Computed values

Au2 Ba1 Ga2 (I4/mmm, #139), Ag substituting for Au, 1 in 10 by r2SCAN -> unit-cell edge length a 4.570 Å, length of lattice vector c 11.14 Å, mean dopant-site bond length (CN = 5) 2.702 Å, lattice volume change on a per-atom basis 0.242 %
Ba1 Br5 Cs1 Li2 (P4/mmm, #123), S substituting for Br (6-fold site), 1 in 20 by r2SCAN -> unit-cell edge length a 5.321 Å, length of lattice vector c 10.11 Å, mean dopant-site bond length (CN = 2) 2.391 Å, lattice volume change on a per-atom basis -0.437 %